Calculated properties

* Hg2SSe in I-42d, tetragonal, (110) surface, 10.6 Å film: TASK ionization energy 5.6 eV
* MgGaNO in Pca21, orthorhombic, (100) surface, 11.2 Å film: r2SCAN ionization energy 5.1 eV
* Ba2Sr2P2O in I4/mmm, (100) surface, 12.1 Å film: HSE06 ionization energy 2.4 eV
* ThRhSb in F-43m, (110) surface, 4.7 Å film: r2SCAN ionization energy 3.6 eV